DFT results

## BaPbCdO2Br2 [No. 8]
r2SCAN+rVV10 results
formation energy: -1.90 eV per atom

## Ca2Pt3Ag [No. 166]
r2SCAN+SOC results
formation energy: -0.80 eV per atom

## Li3H3As2 [Pm]
r2SCAN+D4 results
formation energy: -0.34 eV per atom

## HfTi2O [No. 65]
SOGGA results
remark: doubtful: it includes the strain energy of another functional's geometry
formation energy: -1.52 eV per atom

## LiTlRuH6 [No. 149]
DFT-r2SCAN results
formation energy: -0.01 eV per atom

## MgIn2SeS2Te [No. 1]
DFT (LDA) results
remark: doubtful: it includes the strain energy of another functional's geometry
formation energy: -0.71 eV per atom

## NaBaSrO6I [No. 146]
SCAN+rVV10 results
remark: doubtful: it includes the strain energy of another functional's geometry
formation energy: -1.95 eV per atom

## RbAgAlF6 [C2]
DFT (LDA) results
formation energy: -2.82 eV per atom

## Ru2RhAl3 [No. 123]
optB88-vdW results
formation energy: -0.81 eV per atom

## La2LuAlO6 [No. 14]
MACE-MPA-0+D3(BJ) (machine-learned potential) results
formation energy: -3.67 eV per atom

## Co9NiIr2 [No. 189]
DFT-HSE06 results
remark: doubtful: the run may have ended in a false, metastable or unconverged electronic or spin state
formation energy: -0.09 eV per atom

## Zn5S4Te [No. 160]
PET-MAD-S 1.6 (machine-learned potential) results
formation energy: -0.89 eV per atom